With r2SCAN+rVV10, we obtain for cubic F6In2Si [Fm-3m] a net magnetization of 0.00 μ_B/atom. Calculations on tetragonal Mn2O6Rh [P42/mnm] with DFT (r2SCAN) yield a density ρ of 5.96 g/cm³, an energy relative to competing phases of 25 meV per atom and a cohesive energy of 4.85 eV/atom. With r2SCAN+rVV10, we obtain for triclinic BaC2W [P1] an atomic volume of 18.8 Å³ per atom. With DFT (r2SCAN), we obtain for orthorhombic Al2FeMg [Cmcm] a density ρ of 3.45 g/cm³, a cohesive energy of 3.40 eV/atom and a N(EF) of 0.434 per eV per atom. With DFT (r2SCAN), we obtain for monoclinic CaRuSb2Te6 [C2/m] a formation energy from the elements of -0.38 eV/atom. With G₀W₀@r2SCAN, we obtain for orthorhombic MgO5Zr2 [Cmcm] a calculated difference between the direct and fundamental G0W0 band gaps without excitonic effects of 0.12 eV. Calculations on cubic AsTi [Fm-3m] with r2SCAN+rVV10 yield a G-modulus of 74 GPa and an elastic modulus of 185 GPa. Calculations on orthorhombic Ca2Ni2O5 [Pbam] with DFT (r2SCAN) yield a largest site-resolved magnetic moment of 0.79 μB, a magnetization of 0.00 T, an absolute value of the spin polarization at EF of 0.00 % and an energy of the lowest non-ferromagnetic order relative to the ferromagnetic state of -9 meV per magnetic atom. Calculations on orthorhombic Ge3InN5 [Pna21] with DFT (r2SCAN) yield a formation energy from the elements of -0.12 eV/atom. With r2SCAN+U, we obtain for CsTlFeCrVO5(PO4) [C2/m] an energy lowering from the most stable collinear to a spiral spin structure of 0.7 meV per magnetic atom, a twist rate of the spin spiral of 298 ° per nm, a spin-spiral period length 2π/q of 12 angstrom and an angular deviation δθ from collinearity for the nearest twisted spin pair in the magnetic spiral of 86 °. Calculations on orthorhombic Cu3Na2O4 [Pnma] with r2SCANh yield a formation energy from the elements of -1.05 eV/atom. With r2SCAN+U+rVV10, we obtain for monoclinic BiNi3O6 [Pc] a density ρ of 7.83 g/cm³ and an energy relative to competing phases of 49 meV per atom. Calculations on the (101) surface of monoclinic Ag2C2F12FeO4Sb [Cm] with r2SCAN+rVV10 yield a surface energy per unit area of 0.28 J/m². With DFT (r2SCAN), we obtain for CaAl2P2Te [R3m] an atomic volume of 23.9 Å³ per atom. With DFT (r2SCAN), we obtain for monoclinic Ca2FFeMnNb2O11Sr2 [Cc] a largest site-resolved magnetic moment of 3.91 μB, a magnetization of 0.00 T and an energy of the lowest non-ferromagnetic order relative to the ferromagnetic state of -74.6 meV per magnetic atom. Calculations on triclinic IrMo3Te5 [P-1] with r2SCAN+rVV10 yield an atomic volume of 27.4 Å³ per atom.